DFT results

| Crystal | Space group | Case | Functional | Remark | Result |
|---|---|---|---|---|---|
| (100)-oriented AcHO$_2$ surface | #4 | film thickness 8.5 Å | DFT-r2SCAN | - | VBM depth below vacuum 4.64 eV |
| Ba2HgAsBi | Cc | neutral As vacancy, 30-atom cell | DFT-r2SCAN | - | maximum change in position of a host atom 0.502 Å |
| (100)-oriented K2NiF4-type Ba$_2$ZrO$_4$ surface | - | film thickness 10.4 Å | r²SCAN+D3(BJ)-ATM | - | surface energy 1.11 J m⁻² |
| CoPtPdNi | #119 | - | PET-OMat-S (machine-learned potential) | - | E$_f$ -0.03 eV per atom |
| Sc$_2$Al$_4$As$_5$Se | #5 | - | AM05 | - | DOS near E$_F$ (about ±0.4 eV) 0.212 states/eV per atom |
| (100)-oriented Ca$_4$ZnO$_5$ surface | #79 | film thickness 11.0 Å | MS1 | doubtful: it includes the strain energy of another functional's geometry | surface energy 0.90 J m⁻² |
| Li$_2$ZnGeSe$_4$ | #7 | Pb incorporated on the Li sublattice (site 1 of 2), sublattice concentration 1/8 | WC | doubtful: it includes the strain energy of another functional's geometry | substitutional energy 2.34 eV |
| Cs2PdS2 | Cmc21 | - | PET-MAD-S 1.6 (machine-learned potential) | - | E$_f$ -1.05 eV per atom |
| Cd$_7$STe$_6$ | #160 | Al incorporated on the Cd sublattice (site 5 of 7), sublattice concentration 1/21 | vdW-DF2 | doubtful: it includes the strain energy of another functional's geometry | substitutional energy -0.49 eV |
| RaS$_2$ | #15 | As incorporated on the S sublattice, sublattice concentration 1/16 | GAM | - | calculated energy separation between the highest filled and lowest empty states 0.206 eV |
| Ru8SiGe7 | R3 | - | MACE-MPA-0 (machine-learned potential) | - | E$_f$ -0.33 eV per atom |
| BaPtSn$_3$ | #107 | Sb incorporated on the Sn sublattice (8-fold site), sublattice concentration 1/15 | PET-MAD-S 1.6 (machine-learned potential) | - | substitutional energy 0.02 eV |